Within ωB97M-V/SMD//B3LYP-D4, the aqueous cleavage of the B-N bond of B(OH)2-NHBH2 (a cluster model of boron nitride) by HF2⁻ (extra explicit waters: 3, etchant: 1 M, mechanism: associative) (remark: this method missed its lab check; the change with temperature is unreliable) is found to have a ΔG‡(80 °C, largest rise from reactants or any earlier minimum) of 74.7 kJ/mol and a decadic logarithm of the Eyring–Polanyi rate per bond in s⁻¹ at 80 °C with etchant at 1 mol dm⁻³ of 1.8. Within ωB97M-V/SMD//B3LYP-D4, the aqueous cleavage of the Si-O bond of SiF3-OB(OH)2 (a cluster model of borosilicate glass) by HF with H3O⁺ (3 further explicit waters, etchant at 1 mol/L, its parts already together, associative path) (remark: this method missed its lab check; the change with temperature is unreliable) is found to have a ΔG‡(80 °C, largest rise from reactants or any earlier minimum) of 56.3 kJ/mol and a log10(k_Eyring/s⁻¹) per bond at 80 °C with 1 mol/L pre-associated etchant of 4.5. Within ωB97M-V/SMD//B3LYP-D4, the aqueous cleavage of the Si-C bond of Si(OH)3-CH2SiH3 (a cluster model of SiC or SiCO) by HF with H3O⁺ (3 further explicit waters, etchant at 1 mol/L, its parts already together, dissociative path) (remark: this method missed its lab check; the change with temperature is unreliable) is found to have a ΔG‡(80 °C, largest rise from reactants or any earlier minimum) of 160.6 kJ/mol and a log10(k_Eyring/s⁻¹) per bond at 80 °C with 1 mol/L pre-associated etchant of -10.9. the aqueous cleavage of the Si-O bond of Si(OSiH3)2(CH3)-OSiH3 (a cluster model of a low-k organosilicate) by H2PO4⁻ (3 further explicit waters, etchant at 1 mol/L, associative path) was studied in ωB97M-V/SMD//B3LYP-D4 (remark: this method missed its lab check; the change with temperature is unreliable), where its ΔG‡(80 °C, largest rise from reactants or any earlier minimum) equals 88.0 kJ/mol, its decadic logarithm of the Eyring–Polanyi rate per bond in s⁻¹ at 80 °C with etchant at 1 mol dm⁻³ equals -0.2, its ΔG‡(160 °C, largest rise from reactants or any earlier minimum) equals 105.2 kJ/mol and its decadic logarithm of the Eyring–Polanyi rate per bond in s⁻¹ at 160 °C with etchant at 1 mol dm⁻³ equals 0.3. Within ωB97M-V/SMD//B3LYP-D4, the aqueous cleavage of the In-O bond of In(OH)2(H2O)-OSn(OH)3 (a cluster model of an oxide of In, Ga, Zn or Sn, such as IGZO or ITO) by oxalic acid (3 additional explicit water molecules, 1 M etchant, pathway in which the metal first binds the incoming group) (remark: this method missed its lab check; the change with temperature is unreliable; the metal has fewer neighbors than in many solids, so may react far more easily than its film; the metal may hold too few waters; ωB97M-V's barriers on metals are below measured ones; forms with a further bridge, which can be much lower, were left out) is found to have a ΔG‡(80 °C, largest rise from reactants or any earlier minimum) of 55.4 kJ/mol and a decadic logarithm of the Eyring–Polanyi rate per bond in s⁻¹ at 80 °C with etchant at 1 mol dm⁻³ of 4.7. the reaction of HBr with Ge(OH)3–OSiH3 (model compound for oxidized SiGe) that cleaves the Ge–O linkage in aqueous solution (1 M pre-complexed etchant, +3 explicit H2O, associative route) was studied in ωB97M-V/SMD//B3LYP-D4 (remark: this method missed its lab check; the change with temperature is unreliable), where its ΔG‡(80 °C, largest rise from reactants or any earlier minimum) equals 53.6 kJ/mol and its log10(k_Eyring/s⁻¹) per bond at 80 °C with 1 mol/L pre-associated etchant equals 4.9. the Si–Si bond-breaking reaction of H2F3⁻ with SiH3-SiH3, a cluster model for silicon, in water (extra explicit waters: 3, etchant: 1 M, mechanism: associative) was studied in ωB97M-V/SMD//B3LYP-D4 (remark: this method missed its lab check; the change with temperature is unreliable), where its ΔG‡(80 °C, largest rise from reactants or any earlier minimum) equals 98.6 kJ/mol and its decadic logarithm of the Eyring–Polanyi rate per bond in s⁻¹ at 80 °C with etchant at 1 mol dm⁻³ equals -1.7. Within ωB97M-V/SMD//B3LYP-D4, Ge–H bond cleavage in the germanium cluster model GeH(GeH3)2-H by OH⁻ in aqueous solution (explicit solvation by 6 extra waters, 1 molar etchant, direct channel, not via an adduct) (remark: this method missed its lab check; the change with temperature is unreliable; ωB97M-V's barriers for Ge and SiGe are far above those from measured etch rates) is found to have a ΔG‡(80 °C, largest rise from reactants or any earlier minimum) of 126.7 kJ/mol and a decadic logarithm of the Eyring–Polanyi rate per bond in s⁻¹ at 80 °C with etchant at 1 mol dm⁻³ of -5.9. the aqueous cleavage of the Si-O bond of Si(CH3)-O at a corner of the cage Si4O6, whose other corners bear H (a cluster model of a low-k organosilicate) by HF (extra explicit waters: 3, etchant: 1 M, mechanism: associative) was studied in ωB97M-V/SMD//B3LYP-D4 (remark: this method missed its lab check; the change with temperature is unreliable), where its ΔG‡(80 °C, largest rise from reactants or any earlier minimum) equals 68.7 kJ/mol and its decadic logarithm of the Eyring–Polanyi rate per bond in s⁻¹ at 80 °C with etchant at 1 mol dm⁻³ equals 2.7. Ga-As bond oxidation by H2O2 + H3O⁺ (aqueous, Ga(OH)2(H2O)-AsH2 cluster as a model for GaAs) (extra explicit H2O: 3, etchant: 1 M and preassociated, oxidation: multistep) was studied in ωB97M-V/SMD//B3LYP-D4 (remark: this method missed its lab check; the change with temperature is unreliable; B3LYP-D4 and ωB97M-V disagree, so the saddle may be misplaced; probably too high, as this functional overestimates saddles with a long O-O bond; the metal has fewer neighbors than in many solids, so may react far more easily than its film; the metal may hold too few waters; ωB97M-V's barriers on metals are below measured ones), where its ΔG‡(80 °C, largest rise from reactants or any earlier minimum) equals 120.4 kJ/mol and its log10(k_Eyring/s⁻¹) per bond at 80 °C with 1 mol/L pre-associated etchant equals -4.9. the aqueous oxidation of the Si-H bond of Si(SiH3)3-H (a cluster model of silicon) by H2O2 with H3O⁺ (3 additional explicit water molecules, 1 M preassociated etchant, single-step oxidation) was studied in ωB97M-V/SMD//B3LYP-D4 (remark: this method missed its lab check; the change with temperature is unreliable; probably too high, as this functional overestimates saddles with a long O-O bond), where its ΔG‡(80 °C, largest rise from reactants or any earlier minimum) equals 150.7 kJ/mol and its log10(k_Eyring/s⁻¹) per bond at 80 °C with 1 mol/L pre-associated etchant equals -9.4. Within ωB97M-V/SMD//B3LYP-D4, water-induced Si–C bond rupture in a low-κ organosilicate modeled as a SiF3-CH3 cluster in aqueous solution (microsolvated by 4 additional waters, in pure water, associative channel) (remark: this method missed its lab check; the change with temperature is unreliable) is found to have a ΔG‡(80 °C, largest rise from reactants or any earlier minimum) of 162.8 kJ/mol, a log10 of the per-bond transition state theory rate in s⁻¹ at 80 °C in pure H2O of -11.2, a ΔG‡(160 °C, largest rise from reactants or any earlier minimum) of 178.5 kJ/mol and a log10 of the per-bond transition state theory rate in s⁻¹ at 160 °C in pure H2O of -8.6. the aqueous cleavage of the Si-N bond of Si(NH2)3-NHCH3 (a cluster model of SiCN) by H3PO4 (3 further explicit waters, etchant at 1 mol/L, associative path) was studied in ωB97M-V/SMD//B3LYP-D4 (remark: this method missed its lab check; the change with temperature is unreliable; probably overstates the barrier, as another protonated group would leave first; ωB97M-V's Si-N barriers are far below those from measured etch rates), where its ΔG‡(80 °C, largest rise from reactants or any earlier minimum) equals 45.5 kJ/mol, its decadic logarithm of the Eyring–Polanyi rate per bond in s⁻¹ at 80 °C with etchant at 1 mol dm⁻³ equals 6.1, its ΔG‡(160 °C, largest rise from reactants or any earlier minimum) equals 44.7 kJ/mol and its decadic logarithm of the Eyring–Polanyi rate per bond in s⁻¹ at 160 °C with etchant at 1 mol dm⁻³ equals 7.6. Within ωB97M-V/SMD//B3LYP-D4, the aqueous cleavage of the Ge-Si bond of GeH2(OH)-SiH3 (a cluster model of SiGe) by OH⁻ (3 further explicit waters, etchant at 1 mol/L, associative path) (remark: this method missed its lab check; the change with temperature is unreliable; ωB97M-V's barriers for Ge and SiGe are far above those from measured etch rates) is found to have a ΔG‡(80 °C, largest rise from reactants or any earlier minimum) of 96.5 kJ/mol and a decadic logarithm of the Eyring–Polanyi rate per bond in s⁻¹ at 80 °C with etchant at 1 mol dm⁻³ of -1.4. Within ωB97M-V/SMD//B3LYP-D4, OH⁻ attack on the phosphosilicate glass (PSG) model cluster PO(OH)2-OSi(OH)3 in water with rupture of the P–O bond (explicit solvation by 3 extra waters, 1 molar etchant, direct channel, not via an adduct) (remark: this method missed its lab check; the change with temperature is unreliable) is found to have a ΔG‡(80 °C, largest rise from reactants or any earlier minimum) of 124.9 kJ/mol and a decadic logarithm of the Eyring–Polanyi rate per bond in s⁻¹ at 80 °C with etchant at 1 mol dm⁻³ of -5.6. the aqueous oxidation of the Si-Si bond of SiH3-SiH3 (a cluster model of silicon) by H2O2 with NH3 (extra explicit H2O: 3, etchant: 1 M and preassociated, oxidation: multistep) was studied in ωB97M-V/SMD//B3LYP-D4 (remark: this method missed its lab check; the change with temperature is unreliable), where its ΔG‡(80 °C, largest rise from reactants or any earlier minimum) equals 95.2 kJ/mol and its log10(k_Eyring/s⁻¹) per bond at 80 °C with 1 mol/L pre-associated etchant equals -1.2. the aqueous cleavage of the Si-O bond of Si(OH)2F-OSi(OH)3 (a cluster model of SiO2) by NH2OH (by its O) (3 further explicit waters, etchant at 1 mol/L, associative path) was studied in ωB97M-V/SMD//B3LYP-D4 (remark: this method missed its lab check; the change with temperature is unreliable), where its ΔG‡(80 °C, largest rise from reactants or any earlier minimum) equals 82.4 kJ/mol and its decadic logarithm of the Eyring–Polanyi rate per bond in s⁻¹ at 80 °C with etchant at 1 mol dm⁻³ equals 0.7. the aqueous oxidation of the Si-H bond of SiH(SiH3)2-H (a cluster model of silicon) by HO2⁻ (1 further explicit water, etchant at 1 mol/L, multistep oxidation) was studied in ωB97M-V/SMD//B3LYP-D4 (remark: this method missed its lab check; the change with temperature is unreliable; probably too high, as this functional overestimates saddles with a long O-O bond; with so few waters the separated reactants lie too high, so the etchant seems too reactive), where its ΔG‡(80 °C, largest rise from reactants or any earlier minimum) equals 80.8 kJ/mol and its decadic logarithm of the Eyring–Polanyi rate per bond in s⁻¹ at 80 °C with etchant at 1 mol dm⁻³ equals 0.9. the reaction of HF(aq) with the silicon nitride model cage Si4(NH)6 that breaks the Si–N bond of Si(NH2)-NH at one corner (remaining corners terminated with H) (explicit solvation by 3 extra waters, 1 molar etchant, direct channel, not via an adduct) was studied in ωB97M-V/SMD//B3LYP-D4 (remark: this method missed its lab check; the change with temperature is unreliable; ωB97M-V's Si-N barriers are far below those from measured etch rates), where its ΔG‡(80 °C, largest rise from reactants or any earlier minimum) equals 18.3 kJ/mol and its decadic logarithm of the Eyring–Polanyi rate per bond in s⁻¹ at 80 °C with etchant at 1 mol dm⁻³ equals 10.2. Si–Si bond cleavage by aqueous OH⁻ at the (100)-like SiF2-Si edge site of the H-terminated Si10 cage cluster (extra explicit waters: 3, etchant: 1 M, mechanism: associative) was studied in ωB97M-V/SMD//B3LYP-D4 (remark: this method missed its lab check; the change with temperature is unreliable; rough, as its top isn't a saddle), where its ΔG‡(80 °C, largest rise from reactants or any earlier minimum) equals 49.4 kJ/mol and its decadic logarithm of the Eyring–Polanyi rate per bond in s⁻¹ at 80 °C with etchant at 1 mol dm⁻³ equals 5.6. Within ωB97M-V/SMD//B3LYP-D4, the aqueous oxidation of the Si-Si bond of SiH(GeH3)(SiH3)-SiH3 (a cluster model of SiGe) by HO2⁻ (3 extra explicit H2O, [etchant] = 1 M, multistep oxidation pathway) (remark: this method missed its lab check; the change with temperature is unreliable) is found to have a ΔG‡(80 °C, largest rise from reactants or any earlier minimum) of 57.8 kJ/mol and a decadic logarithm of the Eyring–Polanyi rate per bond in s⁻¹ at 80 °C with etchant at 1 mol dm⁻³ of 4.3. Within ωB97M-V/SMD//B3LYP-D4, the oxidative reaction of Cl2 with the Si–H bond of the silicon model cluster SiH(SiH3)2–H in aqueous medium (+3 explicit H2O, 1 M etchant, 1-step oxidation) (remark: this method missed its lab check; the change with temperature is unreliable) is found to have a ΔG‡(80 °C, largest rise from reactants or any earlier minimum) of 62.0 kJ/mol and a decadic logarithm of the Eyring–Polanyi rate per bond in s⁻¹ at 80 °C with etchant at 1 mol dm⁻³ of 3.7. the rupture of the Si–N linkage of Si(NH2)2(OH)-NHSiH3, a molecular model of silicon nitride, by F⁻ together with NH4⁺ in aqueous medium (1 M pre-complexed etchant, +3 explicit H2O, associative route) was studied in ωB97M-V/SMD//B3LYP-D4 (remark: this method missed its lab check; the change with temperature is unreliable; probably overstates the barrier, as another protonated group would leave first; ωB97M-V's Si-N barriers are far below those from measured etch rates), where its ΔG‡(80 °C, largest rise from reactants or any earlier minimum) equals 56.1 kJ/mol and its log10(k_Eyring/s⁻¹) per bond at 80 °C with 1 mol/L pre-associated etchant equals 4.6. Si-N bond breaking by acid hydrolysis (H3O⁺ in water, Si3N4 cluster model Si(NHSiH3)(NH2)2-NHSiH3) (extra explicit waters: 3, etchant: 1 M, mechanism: associative) was studied in ωB97M-V/SMD//B3LYP-D4 (remark: this method missed its lab check; the change with temperature is unreliable; probably overstates the barrier, as another protonated group would leave first; ωB97M-V's Si-N barriers are far below those from measured etch rates), where its ΔG‡(80 °C, largest rise from reactants or any earlier minimum) equals 68.8 kJ/mol, its decadic logarithm of the Eyring–Polanyi rate per bond in s⁻¹ at 80 °C with etchant at 1 mol dm⁻³ equals 2.7, its ΔG‡(160 °C, largest rise from reactants or any earlier minimum) equals 71.8 kJ/mol and its decadic logarithm of the Eyring–Polanyi rate per bond in s⁻¹ at 160 °C with etchant at 1 mol dm⁻³ equals 4.3.